ωB97M-V//ωB97X-D3(BJ) gives the gas-phase ion-pair formation e⁻ + CHClI2 → CClI2⁺ + H⁻ + e⁻ (remark: not checked against measurements) a reaction threshold energy from thermochemistry at 0 K of 10.78 eV.